First-principles data

intermetallic Sc$_2$MoNi$_9$ [P4/mmm] by r2SCAN meta-GGA → states at the Fermi level 0.32 per eV per atom
La2AuGa3 [Fmmm] by r2SCAN meta-GGA → energy of formation -0.8 eV/atom
C$_{32}$H$_{34}$B$_2$N$_4$O$_4$ [P$\bar{1}$] by r2SCAN+rVV10 → volume 9 Å³/atom
barium lanthanum copper oxide (Ba$_4$La$_2$Cu$_6$O$_{13}$) [Fmmm] by HSE06 hybrid DFT → calculated band gap 2.5 eV
K$_2$CuFeC$_6$N$_6$ [C2/m] by r2SCAN meta-GGA → field gradient Vzz (K) -1.26 ×10²¹ V/m², field gradient's asymmetry (K) 0.13, quadrupole coupling size (K) 1.84 MHz, highest NQR line (K) 0.923 MHz, field gradient Vzz (Cu) -16.0 ×10²¹ V/m², field gradient's asymmetry (Cu) 0.03
intermetallic KNa$_9$Tl$_3$ [C2/m] by r2SCAN meta-GGA → states at Fermi level with spin-orbit coupling 0.41 per eV per atom
intermetallic Ca$_3$Zn$_8$Ga [R3m] by r2SCAN meta-GGA → volume 19 Å³/atom
Sr$_6$Br$_5$Cl$_7$ [Amm2] by HSE06 hybrid DFT → calculated least direct gap 6.13 eV, calculated band gap with spin-orbit coupling 6.10 eV